| Compound | Case | Theory | Remark | log10(k/s⁻¹) from the adsorbed state at 250 °C |
|---|---|---|---|---|
| amorphous SiO2 with 4.1×10¹⁴ OH/cm² | reaction O-H* + HfCp2Cl2 → O-Hf(C5H5)Cl2* + CpH (HfCp2Cl2 = dichlorobis(cyclopentadienyl)hafnium), 1.45 nm² cell, gas at 10 Pa | transition-state theory on HSE06-D3(BJ)//r2SCAN+rVV10 | r2SCAN+rVV10 missed its lab check on sticking probabilities; a higher saddle may lie on the way; one patch of a glass that a learned potential made; the adsorbed and transition states count from slightly different forms of the surface; the slab has a lower form; with estimated vibrations | -3.1 |